{"compound": "SnS-type GeS monolayer", "system": "zigzag-direction strain of -2%, laterally clamped, geometry optimization from a polar state", "method": "r2SCAN+rVV10", "remark": "not checked against measurements", "shortest Ge-S distance (Ge with 5 neighbors) [Å]": 2.39, "longest Ge-S distance (Ge with 5 neighbors) [Å]": 3.46}